Simulation summary

IrPdPt (No. 129) by r²SCAN+rVV10 → avg. imaginary dielectric constant from band-to-band transitions (800–2500 nm) 78.9, volume-normalized absorption cross-section of a small spherical particle in water, averaged over λ = 700–1350 nm 1.7 μm² per μm³, volume-normalized absorption cross-section of a small spherical particle in water, averaged over λ = 400–700 nm 9.4 μm² per μm³
C8MoNb6Ti (No. 225) by r2SCAN → net spin moment 0.00 μ_B/atom
Ba2CdRh (No. 11) by r2SCAN → bulk modulus B 17 GPa
Mg16Ni21O40 (C2/m) by r²SCAN+U → G 111 GPa, E 276 GPa
Hg2In4Pb3 (No. 164) by r2SCAN → G 5 GPa, E 14 GPa
Ga2GeP4Zn (No. 121) by r2SCAN → bulk modulus B 86 GPa
HfN (P63/mmc) by PBEsol → mass per unit volume 14.00 g/cc, formation energy with respect to competing phases 21 meV per atom, DOS at the Fermi level 0.32 per eV per atom; vs measured: HfN (cubic, Fm-3m): density 13.8 g/cm³ (298 K)
Co4GeSb9Sn2Y (No. 1) by r²SCAN+rVV10 → enthalpy of formation -0.21 eV atom⁻¹
AgThPa2N5 (R3m) by r2SCAN → bulk modulus B 154 GPa
Bi2RuTe4 (No. 166) by r²SCAN+rVV10 → lowest optic-mode frequency ω_opt,min 20 cm^-1, top of the phonon spectrum at Γ with the LO–TO correction applied 178 cm^-1
Ir2Mg3 (No. 139) by PBEsol → G 57 GPa, E 144 GPa
Na2W2O7 (Pnma) by a symmetry test for piezoelectricity → maximum thickness-extensional electromechanical coupling k_t² 0.0 %, piezoelectric charge coefficient d33 along the direction of its maximum 0.0 pC/N, magnitude of d33 along [001] 0.0 pC/N, maximum longitudinal piezoelectric stress coefficient 0.00 C/m², largest thin-film transverse piezoelectric coefficient e31,f 0.00 C/m², largest g33 over all crystal orientations 0.0 mV m/N